First-principles data

Task: estimate the rMS-RPBEl result for W2CSi in Pmm2.
Answer: density of states N(E) averaged over approximately EF ± 0.2 eV 0.476 states/eV per atom and average Fermi velocity 3.576 10⁵ m/s

Q: What does HSE06 give for NiCo2FeN in P4/mmm?
A: The density of states N(E) averaged over approximately EF ± 0.2 eV is 0.153 states/eV per atom, the spin polarisation in the vicinity of the Fermi level is -53.92 %, the Voigt–Reuss–Hill shear modulus is 80.26 GPa, the Hill Young's modulus EH is 209.9 GPa, the elastic stiffness coefficient c11 is 356.9 GPa and the elastic stiffness coefficient c12 is 131.5 GPa.

Task: estimate the HSE06 result for Ga2MoVTa2 in P-4m2 (keeping the Hf2VMoGa2 lattice).
Answer: density of states N(E) averaged over approximately EF ± 0.2 eV 0.274 states/eV per atom

Task: estimate the PBEsol result for FeB-type hafnium monosilicide.
Answer: density of states N(E) averaged over approximately EF ± 0.2 eV 0.221 states/eV per atom and E − E(Cmcm) -2.15 meV per atom

Q: What does HSE06+D3(BJ) give for SnTiS2Se2 in Pm (at 6 gigapascals)?
A: The density of states N(E) averaged over approximately EF ± 0.2 eV is 0.090 states/eV per atom.

Q: What does TM give for cobalt monoboride in Cmcm?
A: The density of states N(E) averaged over approximately EF ± 0.2 eV is 0.351 states/eV per atom and the average Fermi velocity is 3.142 10⁵ m/s.

Q: What does OFR2 give for Fe5Al3 in Im-3m?
A: The density of states N(E) averaged over approximately EF ± 0.2 eV is 0.948 states/eV per atom, the spin polarisation in the vicinity of the Fermi level is -49.08 % and the maximum site-projected spin moment is 2.165 Bohr magnetons.

Task: estimate the SCAN+rVV10 result for AlInMn2 in P4/mmm (keeping the Mn2InGa lattice).
Answer: density of states N(E) averaged over approximately EF ± 0.2 eV 0.694 states/eV per atom, average Fermi velocity 3.792 10⁵ m/s, spin polarisation in the vicinity of the Fermi level -55.41 % and maximum site-projected spin moment 3.485 Bohr magnetons